| crystal | case | method | remark | vertical ionization energy [eV] | adiabatic ionization energy [eV] | vertical electron affinity [eV] | adiabatic electron affinity [eV] | anion vertical detachment energy [eV] |
|---|---|---|---|---|---|---|---|---|
| gaseous NbO(NH2)2 | name: diamidooxoniobium | r2SCAN-D4//ωB97X-D3(BJ) | not checked against measurements | 7.24 | 6.95 | 0.35 | 0.45 | 0.44 |
| gaseous WH2F2 | name: difluorodihydridotungsten | CCSD(T)//ωB97X-D3(BJ) | not checked against measurements; a ground state's spin is unsure | 8.77 | 8.27 | 0.79 | 0.98 | 1.94 |
| gaseous SiMe(NH2)2 | name: diamido(methyl)silicon | B2GP-PLYP-D3(BJ)//ωB97X-D3(BJ) | not checked against measurements | 6.77 | 5.37 | 0.09 | 0.67 | 1.56 |
| gaseous SiF2(NHMe) | name: difluoro(methylamido)silicon | CCSD(T)//ωB97X-D3(BJ) | not checked against measurements | 8.47 | 7.24 | 0.89 | 1.73 | 2.59 |